Simulation summary

PBE gives Sc2In3AlN6 [Cm] (-3.6% (001) biaxial strain, out-of-plane dimension fixed) a mean electron mass of 0.23 m_e.

vdW-DF gives rutile TiO2 [P4_2/mnm] (+3.6% [110]/[001] shear strain) (remark: doubtful) a mean electron mass of 0.93 m_e. In the lab, unstrained TiO2 (anatase, I41/amd) shows an electron mass of 1 m_e (single crystal).

PBEsol gives tetragonal Ru2Si3 [P-4c2] (+1.5% (001) biaxial strain, out-of-plane dimension fixed) a mean electron mass of 1.53 m_e. In experiments on unstrained Ru2Si3 (orthorhombic, Pbcn), the electron mass is 3.9 m_e (Hall mobility and Seebeck).

rSCAN predicts that K2SeBr6 [Fm-3m] (ε_[110] = +0.5%, uniaxial) (remark: doubtful) has a mean electron mass of 0.36 m_e.

PBE+D4 predicts that Sr2AlSbO6 [Fm-3m] (under 15 GPa pressure) has a mean electron mass of 0.35 m_e.

LDA gives cubic PbTiO3 (remark: doubtful) a mean electron mass of 0.67 m_e.

PBEsol predicts that SnS2 [Fd-3m] (ε_[111] = +1.6%, uniaxial) has a mean electron mass of 0.39 m_e.

LAK gives CaH12O6Br2 [P321] a mean electron mass of 0.41 m_e.